{"compound": "Si dangling bond (backed by two Si and one O) with As in place of the Si near the interface of SiO2 on Si0.75Ge0.25(001) strained to Si", "system": "0.8 Å into the Si0.75Ge0.25 from interface 2", "method": "TASK", "remark": "one site in one model; one charge is only metastable; the same calculation in HSE06 missed its lab check", "E_t − E_v (0/-1), Si0.75Ge0.25 [eV]": 1.74, "E_t − E_v (0/-2), Si0.75Ge0.25 [eV]": 1.43, "E_t − E_v (-1/-2), Si0.75Ge0.25 [eV]": 1.12}